r2SCAN gives Al8N4P2SbAs (Pm) (remark: doubtful: the cell and its end members may not have kept one structure) an energy of mixing from Al4N2PAs and Al4N2PSb in the R3m structure of 56.10 meV/atom.